First-principles data

According to r2SCAN, Y2Hf3O9 (space group P-1) has a ρ of 8.28 g/cm3, a signed distance to the hull of all other phases (positive above) of 4 meV atom⁻¹ and an E_coh per atom of 7.65 eV atom⁻¹.
According to r2SCAN+DMFT at 600 K with a fixed double counting, paramagnetic, with an assumed rate for phonons, MnFeN2 (space group No. 115) (double counting: fixed, bands: r2scan, kelvin: 600) (remark: with mostly assumed scattering) has a ρ_DMFT(600 K) of 88 μΩ-cm.
At the r2SCAN level, Nb4MoSi2P (space group I4/mcm) shows a ρ of 7.49 g/cm3, an E_coh per atom of 6.20 eV atom⁻¹ and a D(E_F) of 0.589 per eV per atom.
According to r2SCAN, Lu2Sc2SiBiTe2 (space group No. 166) has an E_f of -1.09 eV atom⁻¹.
According to HSE06, CsSmCdTe3 (space group No. 63) (remark: 4f levels left out) has a computed direct band gap of 2.23 eV and a computed E_gap with SO coupling of 1.92 eV.
According to r2SCAN, for the best-conducting or the mean polarisation, YAl2C2 (space group P-3m1) has a threshold energy for interband transitions to give ε″ = 1 (most conductive or averaged polarisation) of 1.12 eV and a lowest plasmon energy for the most conductive or the average polarisation of 2.03 eV.
At the HSE06 level, GaAl2Si2As3 (space group No. 186) shows a N_v*K* (electrons, HSE06) of 12.2, a HSE06 conduction-band effective mass in the light-mass direction of 0.27 m0, a HSE06 electron effective mass along the heaviest direction of 4.28 m0, a smallest HSE06 direct gap between the first and second conduction bands near the band edge of 0.00 eV, an assured Fermi surface complexity factor for electrons from HSE06 of 12.2 and an assured electron DOS mass m_de calculated with the HSE06 hybrid functional of 2.05 m0.
According to r2SCAN+U, GaVO3 (space group R-3) has a G of 89 GPa and an elastic modulus (E) of 237 GPa.